At the r²SCAN level, one N atom replacing one O atom in a-InGaZnO4 (original O-site coordination: 1 Ga + 2 In at 1.82, 2.10 and 2.11 Å, respectively) (remark: a learned potential made the glass; not checked against measurements, and a related check on crystals missed; the RPA puts such levels lower in energy; one site in one model; in a larger cell the conduction band may take its electrons) shows a transition level ε(+1/-1) measured down from the CBM of 0.53 eV.
According to HSE06 (relaxed in HSE06), one H sitting in an O vacancy of amorphous In-Ga oxide having In:Ga = 1:1 (mean value over the sites) (remark: a learned potential made the glass; not checked against measurements; the RPA puts such levels lower in energy; some of its traps are shallow in r2SCAN, and may ionise in a larger cell) has a transition level ε(+1/-1) measured down from the CBM of -0.69 eV and an energy separation E_C − E_T for the +1/-1 transition, each charge state having made any downhill hop of -0.81 eV.
At the HISS level, H interstitial in 2:2:1 (In:Ga:Zn) amorphous In-Ga-Zn oxide (168-atom supercell, sample 5) (remark: a learned potential made the glass; not checked against measurements) shows a thermodynamic transition level (+1/-1) below E_C (most favorable site per charge state, only hydride configurations at q = -1) of -0.52 eV and a (+1/-1) charge transition level below the conduction band minimum, between the most stable site of each charge state of -0.51 eV.
According to HSE06, O-site vacancy in amorphous quaternary In–Ga–Zn–O, In:Ga:Zn = 1:1:2 (3 sites averaged, 1 In and 2 Zn around the O site) (remark: a learned potential made the glass; not checked against measurements; the RPA puts such levels lower in energy; some of its traps are shallow in r2SCAN, and may ionise in a larger cell) has a transition level ε(+2/0) measured down from the CBM of -0.07 eV, an energy separation E_C − E_T for the +2/0 transition, each charge state having made any downhill hop of -0.04 eV and an ε(+2/0) below the CBM, with both charge states at the same site of 0.04 eV.
According to DD-PBE0, nitrogen incorporated in place of oxygen in an amorphous oxide of In, Ga and Zn in the atomic ratio 4:2:3 (O site with d(O–Zn) = 1.94 Å and d(O–In) = 2.12, 2.24, 2.28 Å in the defect-free cell) (remark: a learned potential made the glass; not checked against measurements, and a related check on crystals missed; a single hole may be bound too weakly; one site in one model) has a transition level ε(+1/0) measured down from the CBM of 1.00 eV, a transition level ε(0/-1) measured down from the CBM of 1.34 eV, a transition level ε(+1/0) measured from the VBM of 1.94 eV and a transition level ε(0/-1) measured from the VBM of 1.61 eV.
According to HSE06, the C_B–H_ad complex in free-standing monolayer h-BN (remark: one charge is never the lowest in HSE06 (negative U); the conduction band edge is a weakly bound state; such values missed their lab check) has a transition level ε(+1/0) measured down from the CBM of 6.25 eV.
According to HSE06, the molecular O2 interstitial defect in amorphous InGaO (In/Ga = 3/1) (site by a void, relaxed structure for q = 0: triplet O2, r(O–In) = 2.49 Å at one end, no O–metal bond at the other) (remark: a learned potential made the glass; not checked against measurements, and a related check on crystals missed; one site in one model) has a transition level ε(0/-2) measured down from the CBM of 0.10 eV, a transition level ε(0/-1) measured down from the CBM of 0.28 eV and a transition level ε(-1/-2) measured down from the CBM of -0.07 eV.
According to DD-PBE0, nitrogen incorporated in place of oxygen in an amorphous oxide of In, Ga and Zn in the atomic ratio 3:1:2 (O site originally coordinated by four In atoms at 2.08, 2.16, 2.20 and 2.28 Å) (remark: a learned potential made the glass; not checked against measurements, and a related check on crystals missed; one site in one model) has a transition level ε(+1/-1) measured down from the CBM of 1.46 eV and a transition level ε(+1/-1) measured from the VBM of 1.64 eV.
According to DD-PBE0, O interstitial in 5:1:6 (In:Ga:Zn) amorphous In-Ga-Zn oxide (site whose q = 0 relaxed structure is a peroxide, cation distances 2.04 Å (Zn) and 2.22 Å (In) for one O, 2.36, 2.44 and 2.47 Å (all In) for the other) (remark: a learned potential made the glass; not checked against measurements, and a related check on crystals missed; one site in one model; includes a lasting rearrangement of the glass) has a transition level ε(0/-2) measured down from the CBM of 1.09 eV and a transition level ε(0/-2) measured from the VBM of 1.88 eV.
According to r²SCAN, fluorine incorporated in place of oxygen in an amorphous oxide of In, Ga and Zn in the atomic ratio 3:1:1 (mean value over the sites) (remark: a learned potential made the glass; not checked against measurements; some sites trap no further electrons; some of its traps are shallow in r2SCAN, and may ionise in a larger cell) has a transition level ε(+1/-1) measured down from the CBM of -1.20 eV.
According to HSE06, interstitial oxygen in amorphous gallium zinc oxide (Ga:Zn = 5:1) (site of a peroxide dumbbell at defect charge 0, one O lying 1.88 Å from Ga and 2.33 Å from Zn, its partner 1.96 Å from Ga and 2.05 Å from Zn) (remark: a learned potential made the glass; not checked against measurements, and a related check on crystals missed; a single hole may be bound too weakly; one site in one model) has a transition level ε(0/-1) measured down from the CBM of 0.83 eV, a transition level ε(-1/-2) measured down from the CBM of 1.79 eV, a transition level ε(0/-1) measured from the VBM of 2.54 eV and a transition level ε(-1/-2) measured from the VBM of 1.58 eV.
According to HISS, an O vacancy in amorphous Ga-Zn oxide (Ga:Zn = 1:5) (150-atom sample no. 3) (remark: a learned potential made the glass; not checked against measurements) has a (+2/0) charge transition level below the conduction band minimum, between the most stable site of each charge state of 0.68 eV.
According to r²SCAN, one H atom captured in an O vacancy in a-InGaZnO_x (In:Ga:Zn = 2:1:2) (mean value over the sites) (remark: a learned potential made the glass; not checked against measurements; the RPA puts such levels lower in energy; leaves out sites that trap nothing, so probably too deep for the whole film; some of its traps are shallow in r2SCAN, and may ionise in a larger cell) has a transition level ε(+1/-1) measured down from the CBM of -1.01 eV and an energy separation E_C − E_T for the +1/-1 transition, each charge state having made any downhill hop of -1.12 eV.
According to HISS, an O vacancy in amorphous In-Zn oxide (In:Zn = 1:5) (150-atom sample no. 6) (remark: a learned potential made the glass; not checked against measurements; corrected for the glass's own relaxation) has a (+2/0) charge transition level below the conduction band minimum, between the most stable site of each charge state of 0.05 eV.
According to r²SCAN, nitrogen incorporated in place of oxygen in an amorphous oxide of In, Ga and Zn in the atomic ratio 2:1:1 (oxygen site, original nearest neighbors: Ga 1.84 Å, Zn 1.86 Å, In 2.14 Å) (remark: a learned potential made the glass; not checked against measurements, and a related check on crystals missed; a single hole may be bound too weakly; one site in one model) has a transition level ε(0/-1) measured down from the CBM of 0.67 eV and a transition level ε(0/-1) measured from the VBM of 0.65 eV.
At the DD-PBE0 level, interstitial oxygen in amorphous indium gallium oxide (In:Ga = 1:2) (peroxide site, bond lengths at q = 0: O(1)–Ga 1.83 Å, O(1)–In 2.26 Å, O(2)–In 2.14 and 2.45 Å) (remark: a learned potential made the glass; not checked against measurements, and a related check on crystals missed; a single hole may be bound too weakly; one site in one model; includes a lasting rearrangement of the glass) shows a transition level ε(0/-1) measured down from the CBM of 1.28 eV, a transition level ε(-1/-2) measured down from the CBM of 1.96 eV, a transition level ε(0/-1) measured from the VBM of 2.57 eV and a transition level ε(-1/-2) measured from the VBM of 1.88 eV.
According to r²SCAN, one N atom replacing one O atom in amorphous In-Zn oxide (In:Zn atomic ratio 1:3) (O site, d(O–Zn) = 1.95, 1.98, 2.01 Å and d(O–In) = 2.22 Å in the defect-free cell) (remark: a learned potential made the glass; not checked against measurements, and a related check on crystals missed; a single hole may be bound too weakly; one site in one model; the holes would rather be in the valence band) has a transition level ε(+1/0) measured down from the CBM of 1.04 eV and a transition level ε(+1/0) measured from the VBM of -0.17 eV.
At the r²SCAN level, one N atom replacing one O atom in amorphous In-Zn oxide (In:Zn atomic ratio 5:1) (at an O site with original bond lengths of 1.86 and 1.98 Å (Zn–O) and 2.04 Å (In–O)) (remark: a learned potential made the glass; not checked against measurements, and a related check on crystals missed; a single hole may be bound too weakly; one site in one model; in a larger cell the conduction band may take its electrons) shows a transition level ε(0/-1) measured down from the CBM of -0.60 eV and a transition level ε(0/-1) measured from the VBM of 1.49 eV.
At the HSE06 level, nitrogen incorporated in place of oxygen in an amorphous oxide of In, Ga and Zn in the atomic ratio 10:1:1 (mean value over the sites) (remark: a learned potential made the glass; not checked against measurements, and a related check on crystals missed; the RPA puts such levels lower in energy) shows a transition level ε(+1/-1) measured down from the CBM of 0.40 eV.
At the HSE06 level, interstitial H in amorphous In-Ga oxide (In:Ga = 1:5) (mean over sites) (remark: a learned potential made the glass; not checked against measurements; the RPA puts such levels lower in energy; some of its traps are shallow in r2SCAN, and may ionise in a larger cell) shows a transition level ε(+1/-1) measured down from the CBM of -0.36 eV and an energy separation E_C − E_T for the +1/-1 transition, each charge state having made any downhill hop of -0.38 eV.
At the DD-PBE0 level, interstitial oxygen in amorphous indium zinc oxide (In:Zn = 1:2) (site geometry at q = 0: peroxide, O(1)–In 2.23, 2.32 Å, O(2)–In 2.19, 2.29, 2.41 Å) (remark: a learned potential made the glass; not checked against measurements, and a related check on crystals missed; one site in one model) shows a transition level ε(0/-2) measured down from the CBM of 1.02 eV and a transition level ε(0/-2) measured from the VBM of 1.90 eV.
According to HSE06 (relaxed in HSE06), N on O's site in amorphous In-Ga-Zn oxide (In:Ga:Zn = 1:3:2) (at an O site originally bonded to Ga at 1.84 Å, Zn at 1.98 Å, Ga at 2.01 Å, Zn at 2.16 Å) (remark: a learned potential made the glass; not checked against measurements, and a related check on crystals missed; one site in one model) has a transition level ε(+1/0) measured down from the CBM of 0.69 eV, a transition level ε(0/-1) measured down from the CBM of 1.47 eV, a transition level ε(+1/-1) measured from the VBM of 1.88 eV, a transition level ε(+1/0) measured from the VBM of 2.27 eV and a transition level ε(0/-1) measured from the VBM of 1.49 eV.
According to HISS, a +2 charged peroxide defect (self-trapped holes) in amorphous indium gallium zinc oxide (In:Ga:Zn = 4:1:1) (in the few-Å vicinity of a VBM O atom, initially threefold coordinated (Zn 1.91 Å, Zn 1.91 Å, In 2.12 Å)) (remark: a learned potential made the glass; not checked against measurements, and a related check on crystals missed; one site in one model) has a transition level ε(+2/0) measured down from the CBM of 1.72 eV and a transition level ε(+2/0) measured from the VBM of 1.38 eV.
According to r²SCAN, interstitial O in amorphous Ga2O3 (at a site where it rests at charge 0 as a peroxide ion, with O bonded to Ga at 1.89 Å, Ga at 2.02 Å, and O bonded to Ga at 1.88 Å, Ga at 2.05 Å) (remark: a learned potential made the glass; not checked against measurements, and a related check on crystals missed; the RPA puts such levels lower in energy; one site in one model) has a transition level ε(0/-2) measured down from the CBM of 1.48 eV.